Computed values

DFT-r2SCAN gives IrAl (No. 221) a bulk modulus of 250 GPa.